Q: What does r2SCAN+rVV10 give for atomic Cl adsorbed on fluorinated α-Al2O3(1-102), with 8.2 terminal F and 8.2 bridging F per nm² (surface concentration 0.82E14 cm-2) (remark: the surface is metastable, as it has a lower form; a bond of the surface opens)?
A: The deformation energy of the surface is 0.85 eV, the interaction energy of the deformed adsorbate and surface is -1.70 eV, the nonlocal dispersion term of the adsorption energy is -0.11 eV, the zero-point energy change on adsorption is 0.03 eV and the highest harmonic wavenumber of the adsorbate is 206 cm-1.

Task: estimate the r2SCAN+rVV10 result for CF on Ru(0001) with every fcc hollow filled by H (molecularly adsorbed at 0.99 per nm²) (remark: at best metastable, as a reacted form is lower in r2SCAN+rVV10; a bond of the surface opens).
Answer: deformation energy of the surface 1.07 eV, deformation energy of the adsorbate 0.04 eV, interaction energy of the deformed adsorbate and surface -5.30 eV, nonlocal dispersion term of the adsorption energy -0.18 eV, zero-point energy change on adsorption 0.10 eV and highest harmonic wavenumber of the adsorbate 1205 cm-1